m-HfO₂, La_Hf–Ta_Hf center, charge state +1, total spin 1/2, approximate point group C1
functional: HSE
total spin population on the Hf atoms: -0.03 electrons
total spin population on the La atoms: 0.02 electrons
total spin population on the O atoms: 1.01 electrons
total spin population on the Ta atoms: 0.00 electrons